Simulation summary

Task: estimate the hybrid DFT (HSE06) result for Ti3Nb3C4 (space group P3m1).
Answer: formation enthalpy -0.68 eV per atom

Q: What does hybrid DFT (HSE06) give for CoNi4Pd6Pt (space group Amm2) (remark: doubtful: it includes the strain energy of another functional's geometry)?
A: The formation enthalpy is -0.22 eV per atom.

Task: estimate the hybrid DFT (HSE06) result for Ca5N2SeS (space group Cm).
Answer: formation enthalpy -1.37 eV per atom

Task: estimate the DFT (r2SCAN) result for CoGeMn2 (space group F-43m).
Answer: formation enthalpy -0.09 eV per atom

Task: estimate the r2SCAN-L result for Al5Cu2Ni2Pt (space group P4mm).
Answer: formation enthalpy -0.51 eV per atom

Q: What does DFT-PBEsol give for Y2SSe2 (space group C2/m)?
A: The formation enthalpy is -1.97 eV per atom.

Q: What does DFT (r2SCAN) give for Cu2HgSe2SiTe2 (space group Ama2)?
A: The formation enthalpy is -0.20 eV per atom.

Q: What does DFT-PBEsol give for CuF6Sr (space group R-3m)?
A: The formation enthalpy is -2.14 eV per atom.

Task: estimate the TPSS result for HfRuSc (space group Pmmm) (remark: doubtful: it includes the strain energy of another functional's geometry).
Answer: formation enthalpy -0.43 eV per atom

Task: estimate the PET-MAD-S 1.6 (machine-learned potential) result for BiK4Na2P (space group P-6m2).
Answer: formation enthalpy -0.46 eV per atom

Q: What does DFT-PBEsol give for RhSnTa4 (space group I422)?
A: The formation enthalpy is -0.01 eV per atom.

Task: estimate the hybrid DFT (HSE06) result for CaSiZn (space group P-6m2).
Answer: formation enthalpy -0.40 eV per atom

Task: estimate the SevenNet-l3i5 (machine-learned potential) result for Pd6RhW (space group P4/mmm).
Answer: formation enthalpy 0.02 eV per atom

Task: estimate the RPA@r2SCAN result for CaVAsO6 (space group P312).
Answer: formation enthalpy -2.29 eV per atom

Q: What does DFT (r2SCAN) give for Cl6KNaPu (space group Cm) (remark: doubtful: it includes the strain energy of another functional's geometry)?
A: The formation enthalpy is -2.12 eV per atom.

Q: What does MACE-MPA-0 (machine-learned potential) give for CSi2Sn9 (space group P3m1)?
A: The formation enthalpy is 0.33 eV per atom.

Q: What does LAK give for Ca2Ir3As4 (space group P4mm) (remark: doubtful: it includes the strain energy of another functional's geometry)?
A: The formation enthalpy is -0.66 eV per atom.

Q: What does DFT-PBEsol give for Au4Hf (space group I4/mmm)?
A: The formation enthalpy is -0.38 eV per atom.

Q: What does DFT (r2SCAN) give for BrCs2N3 (space group P4/mbm)?
A: The formation enthalpy is -0.87 eV per atom.

Q: What does PET-OMat-S (machine-learned potential) give for AgCoNb5V (space group Pmm2)?
A: The formation enthalpy is 0.14 eV per atom.

Task: estimate the DFT-PBEsol result for PbSe2 (space group Pnma).
Answer: formation enthalpy -0.24 eV per atom

Q: What does DFT-PBEsol give for BaS4Zr (space group C2/c)?
A: The formation enthalpy is -1.44 eV per atom.

Task: estimate the DFT (LDA) result for La2Ni4Tl3Zn (space group P-4m2) (remark: doubtful: it includes the strain energy of another functional's geometry).
Answer: formation enthalpy -0.16 eV per atom

Task: estimate the MS2 result for AgAl2CuTe4 (space group P1) (remark: doubtful: it includes the strain energy of another functional's geometry).
Answer: formation enthalpy -0.30 eV per atom

Q: What does RPA@r2SCAN give for AlAuNi2 (space group P4/mmm) (remark: doubtful: it includes the strain energy of another functional's geometry)?
A: The formation enthalpy is -0.28 eV per atom.

Q: What does DFT (r2SCAN) give for Tl2PBi (space group I-42d)?
A: The formation enthalpy is 0.19 eV per atom.

Q: What does DFT-PBEsol give for Ga5N2As2Sb (space group R3m)?
A: The formation enthalpy is -0.01 eV per atom.

Task: estimate the hybrid DFT (HSE06) result for Cu2SiSrTe4 (space group I222).
Answer: formation enthalpy -0.57 eV per atom

Task: estimate the hybrid DFT (HSE06) result for AlPt7 (space group Fm-3m).
Answer: formation enthalpy -0.40 eV per atom

Task: estimate the RPA@PBEsol result for beta′-AlNi2Ti (remark: doubtful: it includes the strain energy of another functional's geometry).
Answer: formation enthalpy -0.60 eV per atom

Q: What does vdW-DF-cx give for HgS4Te2Zn5 (space group R3)?
A: The formation enthalpy is -0.65 eV per atom.

Q: What does SevenNet-l3i5 (machine-learned potential) give for Se2SiTa (space group P63/mmc)?
A: The formation enthalpy is -0.22 eV per atom.